Simulation summary

Cr at the Ir(111)/TiN(111) coincidence interface with Ti-terminated TiN, one solute atom per 1.02 nm², matched at 16:13 surface cells, rotated by 13.9°, TiN strained by 0.8% and 0.8% | r²SCAN (remark: this method missed its lab check; an idealized interface, with no sites tried inside the TiN; the conductor would break within itself first) | Rice-Wang change in cleavage work per impurity atom (negative when embrittling), impurity left on the TiN side of the cleaved interface 1.41 eV | areal change in work of separation caused by the solute (negative if embrittling), solute on the TiN fracture surface 0.22 J m-2
V at the Σ5 (310)[001] symmetric tilt grain boundary in fcc Cu, one solute atom per 0.81 nm² | r²SCAN (remark: only its sign was checked against measurements) | Rice-Wang change in cleavage work per impurity atom (negative when embrittling), impurity at its minimum-energy site on either cleaved surface 0.51 eV | change in work of separation per area, solute in the most favourable surface site on either side of the fracture 0.10 J m-2
Ru-for-Si substitution at the Σ5 (310)[001] STGB of fluorite CoSi2, one solute atom per 0.89 nm² | PBEsol (remark: not checked against measurements; the fracture surfaces are metastable) | solute-induced change in the work of separation per solute atom in the Rice-Wang model, solute staying where cleavage leaves it (negative = embrittling) 0.45 eV
S substituting for Al at the coincidence θ-CuAl2–TaN interface (Al-terminated CuAl2(001), N-terminated WC-type TaN(0001)), one solute atom per 1.08 nm², matched at 3:15 surface cells, rotated by 15°, TaN strained by 0.1% and -3.7% | PBEsol (remark: the same calculation in r2SCAN missed its lab check; an idealized interface, with no sites tried inside the TaN; the fracture surfaces are metastable; may depend strongly on the coverage; the conductor would break within itself first) | Rice-Wang change in cleavage work per impurity atom (negative when embrittling), impurity left on the CuAl2 side of the cleaved interface -1.49 eV
Al impurity at the coincidence interface of (110)-oriented Mo and (0001)-oriented Ti, one solute atom per 1.05 nm², matched at 15:14 surface cells, rotated by 0.4°, Ti strained by 1.4% and -0.6% | r²SCAN (remark: this method missed its lab check; an idealized interface, with no sites tried inside the Ti; the partner has distorted; a lower, rearranged form isn't counted; may depend strongly on the coverage; the host has moments that may be an artifact) | change in Griffith work of interfacial separation per solute atom (Rice-Wang, negative if embrittling), solute on the molybdenum fracture surface -0.21 eV | ΔW_sep per unit area, solute staying with the Mo slab on separation -0.03 J m-2
W at the coincidence interface of Cu(111) with Ti-terminated TiN(111), one solute atom per 0.66 nm², matched at 4:3 surface cells, rotated by 30°, TiN strained by -2.4% and -2.4% | RPBE (remark: the same calculation in r2SCAN missed its lab check; an idealized interface, with no sites tried inside the TiN; the conductor would break within itself first) | change in Griffith work of interfacial separation per solute atom (Rice-Wang, negative if embrittling), solute on the copper fracture surface 0.91 eV
Mg replacing Ni at the (011) twin boundary in NiSi with the MnP structure, one solute atom per 0.66 nm² | r²SCAN (remark: not checked against measurements) | solute-induced change in the work of separation per solute atom in the Rice-Wang model, solute staying where cleavage leaves it (negative = embrittling) -1.39 eV | change in work of separation per area, solute retained at the site exposed by cleavage -0.34 J m-2 | E_seg^FS (substitutional in bulk NiSi → as-cleaved surface site, negative = bound) -2.23 eV
Mn substitution for Si at the Si-terminated NiSi2(111) ∥ Ti-terminated TiN(111) CSL interface, one solute atom per 0.88 nm², matched at 7:12 surface cells, rotated by 10.9°, TiN strained by -2.8% and -2.8% | RPBE (remark: the same calculation in r2SCAN missed its lab check; an idealized interface, with no sites tried inside the TiN; the conductor would break within itself first) | Rice-Wang change in cleavage work per impurity atom (negative when embrittling), impurity left on the NiSi2 side of the cleaved interface 0.48 eV
Bi at the Σ11 (332)[1-10] symmetric tilt grain boundary in bcc Mo, one solute atom per 0.93 nm² | PBEsol (remark: only its sign in r2SCAN was checked against measurements) | Rice-Wang change in cleavage work per impurity atom (negative when embrittling), impurity at its minimum-energy site on either cleaved surface -3.15 eV
Ru substituting for Mo at the (114)[1-10] symmetric tilt grain boundary in C11b MoSi2, one solute atom per 0.81 nm² | r²SCAN (remark: not checked against measurements; the host has moments that may be an artifact; the fracture surfaces are metastable) | Rice-Wang change in cleavage work per impurity atom (negative when embrittling), impurity at its minimum-energy site on either cleaved surface -0.66 eV | change in work of separation per area, solute in the most favourable surface site on either side of the fracture -0.13 J m-2 | free-surface segregation energy ΔE_seg^FS in MoSi2, relative to the solute on a substitutional bulk site, for the most stable site on either fracture surface (negative = segregation favored) -1.73 eV